Formula & Case & Method & Remark & Result \\
\hline
gaseous CH2NH2 & name: aminomethyl radical & binary-encounter-Bethe (BEB) theory on G0W0 levels//ωB97X-D3(BJ) & not checked against measurements & Maxwellian electron-impact ionization rate coefficient at T$_e$ = 2 eV 4.1e-16 m³/s; Maxwellian electron-impact ionization rate coefficient at T$_e$ = 3 eV 2.1e-15 m³/s; Maxwellian electron-impact ionization rate coefficient at T$_e$ = 5 eV 9.9e-15 m³/s; Maxwellian electron-impact ionization rate coefficient at T$_e$ = 10 eV 4.4e-14 m³/s \\
gaseous InMe3(NHMe2) & name: (dimethylamine)trimethylindium & binary-encounter-Bethe (BEB) theory on G0W0 levels//ωB97X-D3(BJ) & not checked against measurements & Maxwellian electron-impact ionization rate coefficient at T$_e$ = 2 eV 8.2e-16 m³/s; Maxwellian electron-impact ionization rate coefficient at T$_e$ = 3 eV 5.8e-15 m³/s; Maxwellian electron-impact ionization rate coefficient at T$_e$ = 5 eV 3.4e-14 m³/s; Maxwellian electron-impact ionization rate coefficient at T$_e$ = 10 eV 1.7e-13 m³/s \\
gaseous Ti(MeCp)Cl3 & name: trichloro(methylcyclopentadienyl)titanium & binary-encounter-Bethe (BEB) theory on G0W0 levels//ωB97X-D3(BJ) & not checked against measurements & Maxwellian electron-impact ionization rate coefficient at T$_e$ = 2 eV 6.8e-16 m³/s; Maxwellian electron-impact ionization rate coefficient at T$_e$ = 3 eV 5.8e-15 m³/s; Maxwellian electron-impact ionization rate coefficient at T$_e$ = 5 eV 3.9e-14 m³/s; Maxwellian electron-impact ionization rate coefficient at T$_e$ = 10 eV 2e-13 m³/s \\
gaseous SnCl3(OH) & name: trichloro(hydroxo)tin & binary-encounter-Bethe (BEB) theory on G0W0 levels//ωB97X-D3(BJ) & not checked against measurements & Maxwellian electron-impact ionization rate coefficient at T$_e$ = 2 eV 1.9e-16 m³/s; Maxwellian electron-impact ionization rate coefficient at T$_e$ = 3 eV 2.1e-15 m³/s; Maxwellian electron-impact ionization rate coefficient at T$_e$ = 5 eV 1.7e-14 m³/s; Maxwellian electron-impact ionization rate coefficient at T$_e$ = 10 eV 9.8e-14 m³/s \\
gaseous TiH(iPr)3 & name: hydridotriisopropyltitanium & binary-encounter-Bethe (BEB) theory on Hartree-Fock orbitals with an ωB97M-V threshold & not checked against measurements & Maxwellian electron-impact ionization rate coefficient at T$_e$ = 2 eV 7.5e-16 m³/s; Maxwellian electron-impact ionization rate coefficient at T$_e$ = 3 eV 5.7e-15 m³/s; Maxwellian electron-impact ionization rate coefficient at T$_e$ = 5 eV 3.6e-14 m³/s; Maxwellian electron-impact ionization rate coefficient at T$_e$ = 10 eV 1.9e-13 m³/s \\
gaseous Si(NH2)3 & name: triamidosilicon & binary-encounter-Bethe (BEB) theory on G0W0 levels//ωB97X-D3(BJ) & not checked against measurements & Maxwellian electron-impact ionization rate coefficient at T$_e$ = 2 eV 7.5e-16 m³/s; Maxwellian electron-impact ionization rate coefficient at T$_e$ = 3 eV 4.2e-15 m³/s; Maxwellian electron-impact ionization rate coefficient at T$_e$ = 5 eV 2.1e-14 m³/s; Maxwellian electron-impact ionization rate coefficient at T$_e$ = 10 eV 9.4e-14 m³/s \\
gaseous WCl4(NH2) & name: amidotetrachlorotungsten & binary-encounter-Bethe (BEB) theory on G0W0 levels//ωB97X-D3(BJ) & not checked against measurements & Maxwellian electron-impact ionization rate coefficient at T$_e$ = 2 eV 5e-16 m³/s; Maxwellian electron-impact ionization rate coefficient at T$_e$ = 3 eV 4.4e-15 m³/s; Maxwellian electron-impact ionization rate coefficient at T$_e$ = 5 eV 3e-14 m³/s; Maxwellian electron-impact ionization rate coefficient at T$_e$ = 10 eV 1.6e-13 m³/s \\
gaseous AlMe2F & name: fluorodimethylaluminium & binary-encounter-Bethe (BEB) theory on G0W0 levels//ωB97X-D3(BJ) & not checked against measurements & Maxwellian electron-impact ionization rate coefficient at T$_e$ = 2 eV 1.4e-16 m³/s; Maxwellian electron-impact ionization rate coefficient at T$_e$ = 3 eV 1.4e-15 m³/s; Maxwellian electron-impact ionization rate coefficient at T$_e$ = 5 eV 1.1e-14 m³/s; Maxwellian electron-impact ionization rate coefficient at T$_e$ = 10 eV 6.4e-14 m³/s \\
gaseous Ni(CO)2(PMe3) & name: dicarbonyl(trimethylphosphine)nickel & binary-encounter-Bethe (BEB) theory on Hartree-Fock orbitals with an ωB97M-V threshold & not checked against measurements; its ionization threshold is unsure & Maxwellian electron-impact ionization rate coefficient at T$_e$ = 2 eV 5.8e-16 m³/s; Maxwellian electron-impact ionization rate coefficient at T$_e$ = 3 eV 3.6e-15 m³/s \\
gaseous HfF4(OMe2) & name: (dimethyl ether)tetrafluorohafnium & binary-encounter-Bethe (BEB) theory on G0W0 levels//ωB97X-D3(BJ) & not checked against measurements & Maxwellian electron-impact ionization rate coefficient at T$_e$ = 2 eV 7.2e-17 m³/s; Maxwellian electron-impact ionization rate coefficient at T$_e$ = 3 eV 1e-15 m³/s; Maxwellian electron-impact ionization rate coefficient at T$_e$ = 5 eV 1e-14 m³/s; Maxwellian electron-impact ionization rate coefficient at T$_e$ = 10 eV 7.5e-14 m³/s \\
gaseous MnCp(CO)2(NH3) & name: amminedicarbonyl(cyclopentadienyl)manganese & binary-encounter-Bethe (BEB) theory on Hartree-Fock orbitals with an ωB97M-V threshold & not checked against measurements & Maxwellian electron-impact ionization rate coefficient at T$_e$ = 2 eV 1.1e-15 m³/s; Maxwellian electron-impact ionization rate coefficient at T$_e$ = 3 eV 5.9e-15 m³/s; Maxwellian electron-impact ionization rate coefficient at T$_e$ = 5 eV 3e-14 m³/s; Maxwellian electron-impact ionization rate coefficient at T$_e$ = 10 eV 1.5e-13 m³/s \\
gaseous In(OSiH3) & name: (siloxo)indium & binary-encounter-Bethe (BEB) theory on G0W0 levels//ωB97X-D3(BJ) & not checked against measurements & Maxwellian electron-impact ionization rate coefficient at T$_e$ = 2 eV 3.4e-16 m³/s; Maxwellian electron-impact ionization rate coefficient at T$_e$ = 3 eV 2.6e-15 m³/s; Maxwellian electron-impact ionization rate coefficient at T$_e$ = 5 eV 1.6e-14 m³/s; Maxwellian electron-impact ionization rate coefficient at T$_e$ = 10 eV 7.8e-14 m³/s \\
gaseous TiF3Cl & name: chlorotrifluorotitanium & binary-encounter-Bethe (BEB) theory on G0W0 levels//ωB97X-D3(BJ) & not checked against measurements & Maxwellian electron-impact ionization rate coefficient at T$_e$ = 2 eV 5.9e-17 m³/s; Maxwellian electron-impact ionization rate coefficient at T$_e$ = 3 eV 7.8e-16 m³/s; Maxwellian electron-impact ionization rate coefficient at T$_e$ = 5 eV 7.3e-15 m³/s; Maxwellian electron-impact ionization rate coefficient at T$_e$ = 10 eV 4.9e-14 m³/s \\
gaseous PtCpMe3 & name: (cyclopentadienyl)trimethylplatinum & binary-encounter-Bethe (BEB) theory on G0W0 levels//ωB97X-D3(BJ) & not checked against measurements & Maxwellian electron-impact ionization rate coefficient at T$_e$ = 2 eV 1.3e-15 m³/s; Maxwellian electron-impact ionization rate coefficient at T$_e$ = 3 eV 8.5e-15 m³/s; Maxwellian electron-impact ionization rate coefficient at T$_e$ = 5 eV 4.8e-14 m³/s; Maxwellian electron-impact ionization rate coefficient at T$_e$ = 10 eV 2.3e-13 m³/s \\
gaseous CuCp2 & name: bis(cyclopentadienyl)copper & binary-encounter-Bethe (BEB) theory on G0W0 levels//ωB97X-D3(BJ) & not checked against measurements & Maxwellian electron-impact ionization rate coefficient at T$_e$ = 2 eV 1.4e-15 m³/s; Maxwellian electron-impact ionization rate coefficient at T$_e$ = 3 eV 8.4e-15 m³/s; Maxwellian electron-impact ionization rate coefficient at T$_e$ = 5 eV 4.4e-14 m³/s; Maxwellian electron-impact ionization rate coefficient at T$_e$ = 10 eV 2e-13 m³/s \\
gaseous La(NH2)(NMe2)2 & name: amidobis(dimethylamido)lanthanum & binary-encounter-Bethe (BEB) theory on G0W0 levels//ωB97X-D3(BJ) & not checked against measurements & Maxwellian electron-impact ionization rate coefficient at T$_e$ = 2 eV 1.7e-15 m³/s; Maxwellian electron-impact ionization rate coefficient at T$_e$ = 3 eV 9.7e-15 m³/s; Maxwellian electron-impact ionization rate coefficient at T$_e$ = 5 eV 4.9e-14 m³/s; Maxwellian electron-impact ionization rate coefficient at T$_e$ = 10 eV 2.2e-13 m³/s \\
gaseous AlMe(nBu) & name: butyl(methyl)aluminium & binary-encounter-Bethe (BEB) theory on G0W0 levels//ωB97X-D3(BJ) & not checked against measurements & Maxwellian electron-impact ionization rate coefficient at T$_e$ = 2 eV 1e-15 m³/s; Maxwellian electron-impact ionization rate coefficient at T$_e$ = 3 eV 6e-15 m³/s; Maxwellian electron-impact ionization rate coefficient at T$_e$ = 5 eV 3.2e-14 m³/s; Maxwellian electron-impact ionization rate coefficient at T$_e$ = 10 eV 1.5e-13 m³/s \\
gaseous Se(OH)2 & name: dihydroxoselenium & binary-encounter-Bethe (BEB) theory on G0W0 levels//ωB97X-D3(BJ) & not checked against measurements & Maxwellian electron-impact ionization rate coefficient at T$_e$ = 2 eV 2.7e-16 m³/s; Maxwellian electron-impact ionization rate coefficient at T$_e$ = 3 eV 1.9e-15 m³/s; Maxwellian electron-impact ionization rate coefficient at T$_e$ = 5 eV 1.1e-14 m³/s; Maxwellian electron-impact ionization rate coefficient at T$_e$ = 10 eV 5.6e-14 m³/s \\
gaseous GeCl2(NH3) & name: amminedichlorogermanium & binary-encounter-Bethe (BEB) theory on G0W0 levels//ωB97X-D3(BJ) & not checked against measurements & Maxwellian electron-impact ionization rate coefficient at T$_e$ = 2 eV 5.2e-16 m³/s; Maxwellian electron-impact ionization rate coefficient at T$_e$ = 3 eV 4e-15 m³/s; Maxwellian electron-impact ionization rate coefficient at T$_e$ = 5 eV 2.4e-14 m³/s; Maxwellian electron-impact ionization rate coefficient at T$_e$ = 10 eV 1.1e-13 m³/s \\
gaseous (SiCl3)2O & name: hexachlorodisiloxane & binary-encounter-Bethe (BEB) theory on G0W0 levels//ωB97X-D3(BJ) & not checked against measurements & Maxwellian electron-impact ionization rate coefficient at T$_e$ = 2 eV 3e-16 m³/s; Maxwellian electron-impact ionization rate coefficient at T$_e$ = 3 eV 3.4e-15 m³/s; Maxwellian electron-impact ionization rate coefficient at T$_e$ = 5 eV 2.8e-14 m³/s; Maxwellian electron-impact ionization rate coefficient at T$_e$ = 10 eV 1.7e-13 m³/s \\
gaseous GaMe2(OSiH3) & name: dimethyl(siloxo)gallium & binary-encounter-Bethe (BEB) theory on G0W0 levels//ωB97X-D3(BJ) & not checked against measurements & Maxwellian electron-impact ionization rate coefficient at T$_e$ = 2 eV 2.8e-16 m³/s; Maxwellian electron-impact ionization rate coefficient at T$_e$ = 3 eV 2.6e-15 m³/s; Maxwellian electron-impact ionization rate coefficient at T$_e$ = 5 eV 1.9e-14 m³/s; Maxwellian electron-impact ionization rate coefficient at T$_e$ = 10 eV 1e-13 m³/s \\
gaseous AsH(vinyl) & name: hydrido(vinyl)arsenic & binary-encounter-Bethe (BEB) theory on G0W0 levels//ωB97X-D3(BJ) & not checked against measurements & Maxwellian electron-impact ionization rate coefficient at T$_e$ = 2 eV 4.8e-16 m³/s; Maxwellian electron-impact ionization rate coefficient at T$_e$ = 3 eV 3.2e-15 m³/s; Maxwellian electron-impact ionization rate coefficient at T$_e$ = 5 eV 1.8e-14 m³/s; Maxwellian electron-impact ionization rate coefficient at T$_e$ = 10 eV 8.1e-14 m³/s \\
gaseous ScH(OMe)2 & name: hydridodimethoxoscandium & binary-encounter-Bethe (BEB) theory on G0W0 levels//ωB97X-D3(BJ) & not checked against measurements & Maxwellian electron-impact ionization rate coefficient at T$_e$ = 2 eV 4.4e-16 m³/s; Maxwellian electron-impact ionization rate coefficient at T$_e$ = 3 eV 3.4e-15 m³/s; Maxwellian electron-impact ionization rate coefficient at T$_e$ = 5 eV 2e-14 m³/s; Maxwellian electron-impact ionization rate coefficient at T$_e$ = 10 eV 1e-13 m³/s \\
gaseous BHMeCl & name: chloro(methyl)borane & binary-encounter-Bethe (BEB) theory on G0W0 levels//ωB97X-D3(BJ) & not checked against measurements & Maxwellian electron-impact ionization rate coefficient at T$_e$ = 2 eV 1.2e-16 m³/s; Maxwellian electron-impact ionization rate coefficient at T$_e$ = 3 eV 1.3e-15 m³/s; Maxwellian electron-impact ionization rate coefficient at T$_e$ = 5 eV 1e-14 m³/s; Maxwellian electron-impact ionization rate coefficient at T$_e$ = 10 eV 5.9e-14 m³/s \\